Computed values

[r2SCAN+U+rVV10] BiNi2TiO6 (space group C2/m): maximum local magnetic moment = 1.15 μB, saturation magnetization = 0.05 T, unsigned degree of spin polarisation at E_F = 9 %, energy of the lowest non-ferromagnetic order relative to the ferromagnetic state = 43 meV per magnetic atom
[r²SCAN] Sr7Al2Ti4V2As2O17 (space group I4/mmm): maximum local magnetic moment = 1.42 μB, saturation magnetization = 0.00 T, energy of the lowest non-ferromagnetic order relative to the ferromagnetic state = -127 meV per magnetic atom
[HSE] Cu4PdO5 (space group P42/m): maximum local magnetic moment = 0.71 μB, saturation magnetization = 0.00 T, energy of the lowest non-ferromagnetic order relative to the ferromagnetic state = -14 meV per magnetic atom
[r2SCAN+U] CuSiO₃ (space group Cmcm): maximum local magnetic moment = 0.72 μB, saturation magnetization = 0.00 T, energy of the lowest non-ferromagnetic order relative to the ferromagnetic state = -2 meV per magnetic atom
[r2SCAN+U] Ca4TiO5 (space group I-4): maximum local magnetic moment = 1.30 μB, saturation magnetization = 0.00 T, energy of the lowest non-ferromagnetic order relative to the ferromagnetic state = -60 meV per magnetic atom
[r2SCAN+rVV10] RuIrTeO₆ (space group P2₁): maximum local magnetic moment = 0.70 μB
[r²SCAN] Hf₃ZrCrFeAl₆ (space group R3m) (remark: the magnetic order is undecided): maximum local magnetic moment = 3.02 μB, saturation magnetization = 0.23 T, unsigned degree of spin polarisation at E_F = 43 %, energy of the lowest non-ferromagnetic order relative to the ferromagnetic state = 3 meV per magnetic atom
[r2SCAN+rVV10] sederholmite (NiSe): maximum local magnetic moment = 1.12 μB, saturation magnetization = 0.00 T, energy of the lowest non-ferromagnetic order relative to the ferromagnetic state = -160.8 meV per magnetic atom